DFT results

1. NiAl [Pm-3m, No. 221], in tension along [110], other stresses relaxed: r2SCAN Young's modulus (at small strain) 223 GPa